Calculated properties

Crystal & Space group & Theory & Result \\
\hline
La7O15 & #8 & r²SCAN & ⟨γ⟩_Wulff 0.47 J/m^2; percentage area of the main crystallographic form in the equilibrium habit 57 %; particle flatness (Wulff model) 2.58; particle elongation (Gibbs–Wulff construction) 1.22; Wulff crystal sphericity 0.72; E_f of a 5 nm nanoparticle -2.876 eV/atom \\
C9Ga6KO6Ti18 & #162 & r²SCAN & E_form -1.41 eV/atom \\
GeO4Th & #14 & r²SCAN & self-trapped hole (STH) binding energy 0.76 eV; self-trapped hole level depth 2.45 eV \\
CdSnF6 & P42/n & r2SCAN+rVV10 & B0 23 GPa \\
TaReIr2 intermetallic & #25 & r²SCAN & signed spin polarisation of the current (majority +, minority −) 0.00 %; lowest Drude plasma frequency in any crystal direction 4.32 eV; largest principal value of the plasma frequency tensor 6.09 eV; ρλ figure of merit 9.8 10⁻¹⁶ Ω m²; ρλ along the best axis 8.1 10⁻¹⁶ Ω m²; resistivity × electron MFP, worst axis 14.5 10⁻¹⁶ Ω m² \\
strontium zinc telluride SrZn4Te5 & #198 & r2SCAN+rVV10 & magnetic moment 0.00 μ_B/atom \\
Y3Pt8Ga3 intermetallic & #221 & r²SCAN & magnetic moment 0.00 μ_B/atom \\
hafnium mercury carbide Hf3Hg2C2 & #166 & r²SCAN & G 71 GPa; E 183 GPa \\